Computed values

Sc3C4 (space group P4/mnc), at 600 K
functional: r2SCAN
remark: metallic, and in good metals electrons carry most of the heat; the lattice part leaves out scattering by electrons, so may be too high
κ_lat (a axis): 4.4 W m-1 K-1
lattice thermal conductivity along [010]: 4.4 W m-1 K-1
c-axis phonon thermal conductivity kph: 2.9 W m-1 K-1

Hf3ZrO8 (space group P1)
functional: r2SCAN
remark: signs depend on the cell's orientation
Pockels tensor component r62: 0.12 pm/V
Pockels tensor component r31: -0.10 pm/V
Pockels tensor component r52: -0.08 pm/V
Pockels tensor component r23: -0.03 pm/V
Pockels tensor component r42: -0.02 pm/V
Pockels tensor component r53: 0.01 pm/V